Simulation summary

1. amorphous SiO₂ surface with an OH density of 4.1 nm⁻², reaction [CH3O3S]* + Ru(EtCp)2 → EtCp* + [CH3O3S]Ru(EtCp) (Ru(EtCp)2 = bis(ethylcyclopentadienyl)ruthenium) at a full inhibitor layer of methanesulfonic acid (bound by MeSO3H + OH* → CH3SO3* + H2O; 3.4 per nm²), less one molecule per cell,, 1.45 nm² cell, gas at 10 Pa: transition-state theory on optB88-vdW//r²SCAN+rVV10 (remark: not checked against measurements; from a constrained structure, not a true saddle; one patch of a glass that a learned potential made; the constraint may raise the top; the slab has a lower form; with estimated vibrations) log10 of the net turnover frequency in s⁻¹ at 150 °C, neglecting competing reactions -34.3, log10 of the net turnover frequency in s⁻¹ at 250 °C, neglecting competing reactions -28.3, log10 of the net turnover frequency in s⁻¹ at 350 °C, neglecting competing reactions -24.3
2. a-Si₃N₄ with 4.3 NH₂/nm² and 4.3 NH/nm², reaction N-H* + HfCp2Me2 → N-Hf(C5H5)2Me* + CH4 (HfCp2Me2 = bis(cyclopentadienyl)dimethylhafnium) at a full inhibitor layer of acetylacetone (enol) (bound by Hacac + NH2* → C5H7O2* + NH3; 3.4 per nm²), 1.16 nm² cell, gas at 10 Pa: transition-state theory on ωB97M-V//r²SCAN+rVV10 (remark: not checked against measurements; from a constrained structure, not a true saddle; its edge-sharing tetrahedra may be unusually reactive; one patch of a glass that a learned potential made; the final products' energy is unknown; the slab has a lower form; with estimated vibrations) log10 of the net turnover frequency in s⁻¹ at 150 °C, neglecting competing reactions -90.3, log10 of the net turnover frequency in s⁻¹ at 250 °C, neglecting competing reactions -73.6, log10 of the net turnover frequency in s⁻¹ at 350 °C, neglecting competing reactions -62.3
3. clean Mo(110), reaction Mo-[C5H13O2Si]* + MoO2Cl2 → Mo-MoOCl2(O[C5H13O2Si])* at a full inhibitor layer of trimethoxy(propyl)silane (bound by Si(nPr)(OMe)3 → SiC5H13O2* + CH2O* + ½ H2; 2.0 per nm²), 1.54 nm² cell, gas at 10 Pa: transition-state theory on r²SCAN+rVV10 (remark: not checked against measurements; from a constrained structure, not a true saddle; the adsorbed precursor is ionized, so this holds only at about one per cell; the product can fall back, so it assumes a further step that takes 1 s; the top may be a constrained point on the way into the layer; with estimated vibrations) log10 of the net turnover frequency in s⁻¹ at 250 °C, neglecting competing reactions 4.2, log10 of the net turnover frequency in s⁻¹ at 400 °C, neglecting competing reactions 3.2, log10 of the net turnover frequency in s⁻¹ at 550 °C, neglecting competing reactions 0.1
4. TiN(100) (clean surface), reaction [C4H9S]* + Zr(NMe2)4 → NMe2* + [C4H9S]Zr(NMe2)3 (Zr(NMe2)4 = tetrakis(dimethylamido)zirconium) at a full inhibitor layer of butanethiol (bound by BuSH → C4H9S* + ½ H2; 5.6 per nm²), 1.78 nm² cell, gas at 10 Pa: transition-state theory on r²SCAN+rVV10 (remark: not checked against measurements; from a constrained structure, not a true saddle; the final products' energy is unknown; the reference layer relaxed to a lower form; with estimated vibrations) log10 of the net turnover frequency in s⁻¹ at 150 °C, neglecting competing reactions -74.4, log10 of the net turnover frequency in s⁻¹ at 250 °C, neglecting competing reactions -61.7, log10 of the net turnover frequency in s⁻¹ at 350 °C, neglecting competing reactions -53.0
5. bare Ru(0001), reaction [C2H2O2]H* + RuO4 → [C2H2O2]ORuO2(OH)* at a full inhibitor layer of acetic acid (bound by AcOH → C2H3O2* + ½ H2; 7.6 per nm²), 1.57 nm² cell, gas at 10 Pa: transition-state theory on r²SCAN+rVV10 (remark: not checked against measurements; each molecule is taken to wait as the bound ion; from a constrained structure, not a true saddle; the adsorbed precursor is ionized, so this holds only at about one per cell; the product can fall back, so it assumes a further step that takes 1 s; with estimated vibrations) log10 of the net turnover frequency in s⁻¹ at 150 °C, neglecting competing reactions -4.2, log10 of the net turnover frequency in s⁻¹ at 250 °C, neglecting competing reactions -2.6, log10 of the net turnover frequency in s⁻¹ at 350 °C, neglecting competing reactions -3.9
6. amorphous Al₂O₃ surface with an OH density of 7.2 nm⁻², reaction Hf(NEtMe)4 → Hf(NEtMe)3* + NEtMe* (Hf(NEtMe)4 = tetrakis(ethylmethylamido)hafnium), 2.22 nm² cell, gas at 10 Pa: transition-state theory on r²SCAN+rVV10 (remark: this method missed its lab check on sticking probabilities; includes a surface proton's move; one patch of a glass that a learned potential made; the product can fall back, so it assumes a further step that takes 1 s; the slab has a lower form; with estimated vibrations) log10 of the net turnover frequency in s⁻¹ at 150 °C, neglecting competing reactions -2.9, log10 of the net turnover frequency in s⁻¹ at 250 °C, neglecting competing reactions -5.6, log10 of the net turnover frequency in s⁻¹ at 350 °C, neglecting competing reactions -7.6, log10 of the net turnover frequency in s⁻¹ at 450 °C, neglecting competing reactions -9.0
7. clean W(110), reaction nPrCOOH → C4H7O2* + H* (by C-H scission; nPrCOOH = butanoic acid), 1.13 nm² cell, gas at 10 Pa: transition-state theory on optB88-vdW//r²SCAN+rVV10 (remark: r2SCAN+rVV10 missed its lab check on sticking probabilities; assumes that the H is carried off; the adsorbed molecule has a nearly broken bond) log10 of the net turnover frequency in s⁻¹ at 150 °C, neglecting competing reactions 4.4, log10 of the net turnover frequency in s⁻¹ at 250 °C, neglecting competing reactions 4.4, log10 of the net turnover frequency in s⁻¹ at 350 °C, neglecting competing reactions 4.4, log10 of the net turnover frequency in s⁻¹ at 450 °C, neglecting competing reactions 4.3
8. amorphous HfO₂ surface with an OH density of 6.7 nm⁻², reaction SnCl4 → SnCl3* + Cl*, 1.19 nm² cell, gas at 10 Pa: transition-state theory on rev-vdW-DF2//r²SCAN+rVV10 (remark: this method missed its lab check on sticking probabilities; one patch of a glass that a learned potential made; the product can fall back, so it assumes a further step that takes 1 s) log10 of the net turnover frequency in s⁻¹ at 150 °C, neglecting competing reactions -4.8, log10 of the net turnover frequency in s⁻¹ at 250 °C, neglecting competing reactions -3.9, log10 of the net turnover frequency in s⁻¹ at 350 °C, neglecting competing reactions -4.0, log10 of the net turnover frequency in s⁻¹ at 450 °C, neglecting competing reactions -5.3